optB88-vdW//rev-vdW-DF2 run on elementary step HCOOH* + Cl* ⟶ HCOO* + HCl* on Cl-precovered Rh(211) at 5.6 Cl per nm², in-plane cell area 1.07 nm² (remark: not checked against measurements) finished: reaction energy relative to isolated adsorbed species, without coadsorbate interactions = 0.36 eV
r²SCAN+rVV10 run on hydroxylated α-cristobalite SiO₂(101) (single silanols, 4.9 OH/nm²), band of the O-H stretch of hydrogen-bonded OH bonded to Hf and Si (one mode per cell) at the reacting site after the step Ge-O-H* + HfCl4 → Ge-O-HfCl3* + HCl (earlier: GeCl4 binds at O-H and loses Cl as HCl, then H2O replaces the grafted group's Cl with OH, releasing HCl (three times)), in-plane cell area of 1.6 nm² (remark: such values missed their lab check in r2SCAN+rVV10; the product may have lower forms; rough for a hydrogen-bonded group) finished: anharmonic frequency (Morse estimate) = 3161 1/cm
DFT-LDA run on 1L GaInTe₃ (α-In₂Se₃ prototype, bottom→top Te-Ga-Te-In-Te), AbCaB (6-fold/6-fold, centred middle anion) vs. polar phase with 4-fold metal at bottom, variable cell (remark: not checked against measurements; the gap closes away from the polar form, so it's sensitive to the k-mesh) finished: E − E_polar = 202.33 meV per 5-atom cell
HSE06 hybrid DFT run on c-BN, manganese substituting for boron, charge +1, spin 1/2, about D2d symmetry, nucleus: B with 4 N at 1.54 to 1.57 Å, 2.62 Å from the atom with the most spin, mean of 8 alike (remark: in a test radical the isotropic part was over 25% off the all-electron value) finished: A(¹¹B) principal value (smallest in magnitude) = 1.81 MHz, ¹¹B principal hyperfine component A2 (intermediate in magnitude) = 2.15 MHz, largest-magnitude principal value of A(¹¹B) = 6.59 MHz, part of the ¹¹B hyperfine constant a_iso due to core-electron spin polarization = -0.29 MHz
HSE06 on r²SCAN geometries run on a-GaZnO (Ga:Zn = 2:1), O atom (bonded to 2 Ga and 1 Zn; 3.22 Å from the defect) at an O vacancy holding one H (charge +1; as H on metal; the missing O was bonded to 2 Ga and 1 Zn; nearest metals Ga at 1.8 Å, Zn at 2.1 Å, Ga at 2.7 Å, Ga at 3.6 Å and Ga at 3.6 Å) (remark: such values missed their lab check; a learned potential made the glass) finished: C_Q(¹⁷O) = 4.40 MHz
G0W0@ωB97X-D3(BJ)//ωB97X-D3(BJ) run on gaseous PH2Ph, name: phenylphosphine finished: vertical ionization energy from occupied level 1 (counted from the HOMO, degenerate levels as one) = 9.4 eV, vertical ionization energy from occupied level 2 (counted from the HOMO, degenerate levels as one) = 9.7 eV, vertical ionization energy from occupied level 3 (counted from the HOMO, degenerate levels as one) = 11.9 eV, vertical ionization energy from occupied level 4 (counted from the HOMO, degenerate levels as one) = 12.4 eV, vertical ionization energy from occupied level 5 (counted from the HOMO, degenerate levels as one) = 12.6 eV, vertical ionization energy from occupied level 6 (counted from the HOMO, degenerate levels as one) = 13.8 eV
r2SCAN meta-GGA run on diamond cubic Si (Fd-3m), C on Si's site next to S on Si's site, in its lowest form at each charge finished: relaxation volume (charge state +1, electron reservoir at the VBM) = -16.5 Å³, V_rel (q = +1, EF = CBM) = -19.3 Å³, dE_f/dε_∥ ((001) biaxial strain, tension positive, charge state +1, EF = E_VBM) = 126 meV/%, dE_f/dε for uniaxial stress ∥ [110] (ε > 0 in tension, q = +1, EF = E_VBM, min. over orientations) = -10 meV/%, max. dE_f/dε over orientations (uniaxial stress ∥ [110], tensile ε > 0, q = +1, EF = E_VBM) = 128 meV/%
r²SCAN-D4/SMD//B3LYP-D4 with 12 explicit outer waters run on the aqueous half-reaction [TeO2(OH)4]²⁻ + 2 H⁺ + 2 e⁻ ⇌ [TeO3]²⁻ + 3 H2O (remark: the method's mean absolute error on like measurements is 0.30 V) finished: E°_red (vs. SHE) = 0.87 V
r²SCAN on r²SCAN+rVV10 geometries run on freestanding (001)-oriented Hf₀.₅Zr₀.₅O₂ thin film 6 cation layers thick, cut from the ferroelectric orthorhombic Pca2_1 phase, polarization along c, alternating Hf and Zr planes, biaxially strained by -3%, passivated with 1 OH⁻ (positive face) and 1 H⁺ (negative face) per 25 Å² cell (remark: not checked against measurements; rough, as the bare film leaves this phase) finished: E_ads per charge pair put on the faces of the bare film by taking up H₂O (negative if favourable) = -0.065 eV
r2SCAN meta-GGA run on a-InGaO (In:Ga = 1:2), O atom (bonded to 4 Ga; 3.88 Å from the defect) at interstitial H (charge -1; as H on metal; nearest metals Ga at 1.7 Å, Ga at 1.9 Å, In at 3.3 Å, Ga at 3.4 Å and Ga at 3.4 Å) (remark: such values missed their lab check; a learned potential made the glass; usually not the lowest form at this charge) finished: C_Q(¹⁷O) = 2.87 MHz, quadrupolar asymmetry = 0.74
harmonic transition-state theory on rev-vdW-DF2 run on RhCl(CO)₂(ads) → RhCl(CO)(ads) + CO(ads) on RhAl(110) (Al/Rh termination, Al precoverage 15.8 nm⁻²), in-plane cell area 1.01 nm² (remark: this method missed its lab check on clean surfaces' barriers; the barrier may be far too high, as the path may not begin at the reactant's lowest pose; the saddle has no imaginary mode on a rigid slab; the surface itself rearranges; may be too fast, as any rise to the separated fragments isn't counted) finished: log10 of the reactive sticking coefficient at 300 °C = 0.0
rev-vdW-DF2 + harmonic transition-state theory run on outward oxygen transport at the (101̄1)-oriented ruthenium surface, adsorbed oxygen at 15.1 atoms per nm² (10 per cell), only the most loosely bound atom below the surface, moving from its most favorable site between 2.15 and 4.3 Å deep to the most favorable one at most 2.15 Å deep (remark: not checked against measurements) finished: log10 k (k in s⁻¹) at 200 °C = 2.0, log10 k (k in s⁻¹) at 300 °C = 3.9, log10 k (k in s⁻¹) at 400 °C = 5.3
HSE06 hybrid DFT run on zincblende SiGe, gallium substituting for silicon next to hydrogen at an interstitial site, an ordered alloy, charge -1, spin 1/2, about Cs symmetry, nucleus: Ge with 4 Si at 2.39 to 2.40 Å, 5.81 Å from the atom with the most spin (remark: this charge is never the stable one; probably depends on the cell's size; the isotropic part lacks core polarization) finished: a_iso(⁷³Ge) = -18.3 MHz, b(⁷³Ge) (hyperfine tensor with A∥ = a + 2b) = -0.21 MHz
HSE06 on r²SCAN+rVV10 geometries run on antipolar orthorhombic (Pbca) Hf0.5Zr0.5O2 with Ga on 12.5% of the cation sites and compensating vacancies on 3.12% of the O sites, clamped to the polar phase's (111) plane at 0% biaxial strain, in its own lowest orientation, one quasi-random Hf14Zr14Ga4O62 cell (remark: not checked against measurements) finished: calculated Eg (counting any defect levels) = 5.5 eV
CCSD(T)//ωB97X-D3(BJ) run on gas-phase dissociative electron attachment e⁻ + InCl3(OMe2) → InCl2(OMe2)⁻ + Cl (remark: not checked against measurements) finished: Eth (thermochemical, 0 K) = 1.13 eV
HSE06 hybrid DFT run on zincblende GaAs, chlorine substituting for arsenic, spin-polarized, total moment 0 μB at charge state +2 and 1 μB at charge state +1 (remark: one charge is never the lowest (negative U); from an extrapolated curve; such barriers missed their lab check, and real ones can be far lower) finished: classical hole trapping barrier from configuration-coordinate potential energy curves, defect charge +1 before capture = 0.27 eV
r²SCAN+rVV10 run on aminated monoclinic HfO₂(001) with surface densities of 3.8 bridging NH₂/nm² and 3.8 bridging OH/nm², band of the bend of OH bonded to two Hf (the 2nd highest in wavenumber of 3 such; one mode per cell) at the reacting site after the step N-H* + HfCl4 → N-HfCl3* + HCl, in-plane cell area of 1.1 nm² (remark: not checked against measurements; the product may have lower forms) finished: infrared intensity I⊥ (per cell, field perpendicular to the surface plane) = 0.2 km/mol
RPBE at r²SCAN's lattice run on wurtzite GaN (P6₃mc, No. 186), sodium substituting for gallium, charge -1, Cs but nearly C3v symmetry, local vibrational mode: the 2nd highest of 8, mostly of atoms other than the defect's Na (remark: may lie within the host's longitudinal optical band) finished: wave number within the harmonic approximation = 735 1/cm
HSE06 ΔSCF on r²SCAN+rVV10 geometries run on hydroxylated (001) surface of anatase TiO₂ with 4.7 terminal OH groups per nm², S atom (in CH3O3S; bonded to 3 O and C) of reacted MeSO3H (split into CH3O3S (on Ti) and H (on O)), surface concentration Γ = 0.78 nm⁻² (remark: not checked against measurements; the real surface's full reconstruction is left out; other products may be lower) finished: S 2p3/2 CLS (ref.: S bonded to 3 O and C in MeSO3H gas) = -0.61 eV
r²SCAN+rVV10 run on orthorhombic HfO₂ (Pbcn, nonpolar) with cation substitution levels of 3.12% Al and 3.12% Y and a compensating O-site vacancy fraction of 1.56%, fully relaxed Hf₃₀AlYO₆₃ supercell, one special quasi-random structure (remark: not checked against measurements) finished: energy relative to the polar o-phase (Pca2_1) = 62.3 meV per formula unit
RPBE//rev-vdW-DF2 run on SiH2I adsorbed on Si-terminated IrSi(011) (axes b < a < c) precovered with 2.5 CH2CHCH2 per nm², in-plane cell area 1.57 nm² (remark: the same calculation in rev-vdW-DF2 missed its lab check on clean surfaces; an adsorbed state may be short-lived) finished: adsorption energy difference from the bare surface (positive if weaker) = 0.56 eV
LAK on r²SCAN geometries run on a-InZnO (In:Zn = 5:1), O atom (bonded to 3 In; 2.86 Å from the defect) at two interstitial H from a split H2 (charge 0; as one H on metal and a hydroxyl; the metals nearest to either H are In at 1.8 Å, Zn at 2.3 Å, Zn at 2.4 Å, In at 2.8 Å and In at 2.8 Å) (remark: such values missed their lab check; a learned potential made the glass) finished: C_Q(¹⁷O) = 4.02 MHz
r²SCAN+rVV10 run on H/Ge(001)-(2×1), reaction GeCl2(g) + H* → GeHCl2* (insertion in a surface bond) at a surface Ge atom, A = 2.56 nm² per surface cell (remark: not checked against measurements) finished: forward reaction barrier from the adsorbed state = 1.19 eV, ΔETS with reactants at infinite separation as reference = 0.45 eV, activation energy of the reverse reaction = 1.61 eV, overall barrier height, largest energy difference between any state and a later, higher one = 1.19 eV
r2SCAN meta-GGA run on near-interface V_O, a-Al₂O₃ on bixbyite In₂O₃(001), 5.1 Å from interface 2 in a-Al₂O₃, coordinated by 3 Al (remark: one site in one model; shallow levels aren't counted; a nearby site is lower; a lower state of another sort isn't counted; the defect moves or rebonds away from this site; a lower structure may be missing) finished: equilibrium charge state at any Fermi energy within the band gap of bixbyite-phase In₂O₃ = 2 e
rev-vdW-DF2 run on transition state for diffusion of C into the Si-terminated C49-TiSi2(021) surface, axes a < c < b, 1.2 C atoms/nm², between its most stable site up to 2.37 Å deep and that 2.37 to 4.73 Å deep (remark: the real surface would probably be partly covered by its own adatoms) finished: frequency ν of the softer of the two C vibrations perpendicular to the diffusion path, host held fixed = 450 1/cm, wavenumber ν̃ of the higher of two localised C modes across the path in a static lattice = 797 1/cm
ωB97M-V/SMD//B3LYP-D4 run on the aqueous cleavage of the Si-O bond of Si(CH=CH2)(CH3)2-OSiH3 (a cluster model of a silylated oxide or low-k film) by HF with H3O⁺, 3 further explicit waters, etchant at 1 mol/L, its parts already together, direct path with no adduct (remark: this method missed its lab check) finished: gas-phase electronic component of the free-energy barrier at 25 °C = -39.8 kJ/mol, continuum solvation term of the activation Gibbs energy ΔG‡ at 25 °C = 57.1 kJ/mol, ΔZPE‡ at 25 °C = 6.2 kJ/mol, thermal enthalpy part of the Gibbs energy barrier at 25 °C = 0.4 kJ/mol, -TΔS term in the Gibbs free energy barrier at 25 °C = 55.1 kJ/mol
LAK on r²SCAN geometries run on amorphous In-Ga-Zn oxide (In:Ga:Zn = 2:1:2), O atom (bonded to 2 In, 1 Ga and 1 Zn at 1.90 to 2.19 Å), defect-free, quenched sample 6 (remark: such values missed their lab check; a learned potential made the glass) finished: C_Q(¹⁷O) = -1.25 MHz
HSE06 hybrid DFT run on beta-Si₃N₄, vanadium substituting for silicon, charge 0, spin 1/2, about Cs symmetry, nucleus: N with 2 Si at 1.71 to 1.72 Å and 1 V at 1.84 Å, 1.84 Å from the atom with the most spin, mean of 3 alike finished: p-projected spin magnetization within the atom's PAW sphere = -0.021 electrons
PBEsol ΔSCF on r²SCAN+rVV10 geometries run on bare, unpassivated (110) InAs, Mo atom (in ClMoO2; bonded to 2 O and Cl, and to As of the surface) of the adsorbed product of the step MoO2Cl2 → MoO2Cl* + Cl*, surface concentration Γ = 0.64 nm⁻² (remark: not checked against measurements; the product may have lower forms; less sure, as electrons probably drifted into a level that the hole pulls down; less sure for a transition metal in a compound) finished: Mo 3d5/2 core-level shift (CLS) referenced to Mo with 2 O and 2 Cl neighbors in the free MoO₂Cl₂ molecule = -3.96 eV
r²SCAN ΔSCF on r²SCAN+rVV10 geometries run on pristine Pd(111), surface Pd atom (bonded to 9 Pd, and to N and 3 Si of the adsorbate; 0.1 Å below the adsorbate-free surface's top heavy atom) beside reacted trisilylamine (split into H6NSi3 (on Pd) and 3 × H (on Pd)), surface concentration Γ = 0.95 nm⁻² (remark: its lab check passed, but had no case like this; other products may be lower) finished: EB(Pd 3d5/2) (EF = 0, calibrated to one experimental line) = 335.50 eV, Pd 3d5/2 chemical shift referenced to the substrate's own Pd 3d5/2 line = 0.41 eV, initial-state component of the Pd 3d5/2 binding energy shift with respect to the substrate line = 0.20 eV, final-state term of ΔEB(Pd 3d5/2) relative to the substrate peak = 0.21 eV
r²SCAN molecular dynamics run on bare Cu(110), one impact of a neutral 25 eV Ar atom, incident along the normal, on a line that passes 1.25 Å from Cu at the top and 1.01 Å from Cu 1.1 Å below the top, slab at 0 K, depths below the host's highest atom, negative above it (remark: one trajectory, not a mean) finished: projectile KE after 1.2 fs = 25.03 eV, projectile KE after 7.1 fs = 25.03 eV, projectile KE after 13 fs = 24.91 eV, projectile KE after 19 fs = 24.20 eV, projectile KE after 25.1 fs = 20.47 eV, projectile KE after 32.3 fs = 13.02 eV
PBEsol on HSE06 geometries run on 4H-SiC, magnesium substituting for silicon next to magnesium substituting for silicon, 4H polytype, charge 0, spin 2, on the hexagonal site of Si and the quasi-cubic site of Si, about C1 symmetry, nucleus: Si with 4 C at 1.84 to 1.88 Å, 3.89 Å from the atom with the most spin (remark: a state with opposed spins is lower; the ground state is unsure; the isotropic part lacks core polarization) finished: isotropic part of the ²⁹Si hyperfine tensor = 8.04 MHz, ²⁹Si anisotropic hyperfine parameter b (with A∥ = a + 2b) = 0.18 MHz